bare monoclinic HfO2(-111), C atom (bonded to 2 F and 2 C; one of 4 alike) of intact adsorbed octafluorocyclobutane, coverage 0.76 per nm² by r2SCAN on r2SCAN+rVV10 geometries -> Bader charge of C (ground state) 1.32 e, Bader charge of C (with the core hole, counting its charge) 0.41 e, adsorbate's gain of Bader electrons with the core hole (which overstates the charge transfer) 0.08, range of the initial-state C 1s shifts over the like atoms (highest less lowest) 0.23 eV
In3MgSr (I-4m2, tetragonal), DFT-r2SCAN optimised crystal structure by r2SCAN + spin-orbit coupling -> ballistic conductance per area (across the (001) plane) 0.215 ×10¹⁵ S/m², ballistic conductance per area (across the (100) plane) 0.321 ×10¹⁵ S/m², ballistic conductance per area (across the (110) plane) 0.350 ×10¹⁵ S/m², ballistic conductance per area (across the (101) plane) 0.311 ×10¹⁵ S/m², ballistic conductance per area (across the (111) plane) 0.340 ×10¹⁵ S/m²